* MnP-type NiSi(010) roughened by a compact island of about half a monolayer of its own atoms, 114 Å² surface cell: r2SCAN (remark: not checked against measurements) fraction of reflected electrons that keep their in-plane wavevector 0.34, fraction of electrons reflected into another band 0.60
* OsAl(110) (CsCl structure) roughened with 0.5 ML of native adatoms randomly placed on lattice sites, arithmetic mean, n = 2 samples, simulation cell 102 Å² in area: r2SCAN (remark: not checked against measurements; the bare face reconstructs in this cell) fraction of reflected electrons that keep their in-plane wavevector 0.41, fraction of electrons reflected into another band 0.45
* Al-terminated C2/m CuAl(001) with one adsorbed N atom per cell, cut with its top layer 0.22 Å above the next (Al) layer, termination variant 1, 146 Å² surface cell, cell with β = 125°: r2SCAN (remark: not checked against measurements; the bare face reconstructs in this cell) fraction of reflected electrons that keep their in-plane wavevector 0.45, fraction of electrons reflected into another band 0.53
* Ti-adsorbed hcp Ru(11-20) surface with one Ti adatom per surface cell, surface area per cell: 80 Å²: r2SCAN (remark: not checked against measurements) fraction of reflected electrons that keep their in-plane wavevector 0.66, fraction of electrons reflected into another band 0.49
* Si-adsorbed NiAl(110) surface in the CsCl structure, 1 Si atom per cell, surface area per cell: 93 Å²: r2SCAN (remark: not checked against measurements) fraction of reflected electrons that keep their in-plane wavevector 0.57, fraction of electrons reflected into another band 0.08
* O/CoSi2(100), Si-terminated, CaF2-type substrate, one adsorbed O atom per cell, surface area per cell: 113 Å²: r2SCAN (remark: not checked against measurements; the bare face reconstructs in this cell) fraction of reflected electrons that keep their in-plane wavevector 0.52, fraction of electrons reflected into another band 0.45
* fcc Cu(100) roughened by 0.25 monolayer of its own atoms on random lattice sites, mean of 2 samples, 102 Å² surface cell: r2SCAN (remark: not checked against measurements) fraction of reflected electrons that keep their in-plane wavevector 0.46, fraction of electrons reflected into another band 0.00
* C11b MoSi2(110) roughened by a half-monolayer strip of its own atoms between two straight steps, inter-step distance around 11.8 Å, slab cross-section 106 Å²: r2SCAN (remark: not checked against measurements) fraction of reflected electrons that keep their in-plane wavevector 0.89, fraction of electrons reflected into another band 0.05